First-principles data

HSE06 hybrid DFT gives In3AlP3Sb (Cm) (remark: doubtful: it includes the strain energy of another functional's geometry) a formation energy of -0.32 eV/atom.

rev-vdW-DF2 gives Lu2IClBr4 (P1, #1) a formation energy of -2.14 eV/atom.

PET-MAD-S 1.6 (machine-learned potential) predicts that Pt4NbW3 (I4/mmm) has a formation energy of -0.33 eV/atom.

vdW-DF2 predicts that VMoSe3Te (P3m1, #156) has a formation energy of -0.48 eV/atom.